Simulation summary

| crystal | space group | system | method | ionisation energy [eV] |
|---|---|---|---|---|
| trigonal Al1 Ga5 N6 | P31m, No. 157 | (10-10) facet, 4.8 Å film | DFT-PBE | 5.54 |
| Hf2 O6 Sn1 | - | 2D form | DFT-PBEsol | 8.07 |
| Zn2SSe | Pmc21 | (010) surface, 13.7 Å film | DFT-PBE | 5.69 |
| InYAl2N4 | P3m1 | (11-20) surface, 8.5 Å film | PBE0@PBE | 5.54 |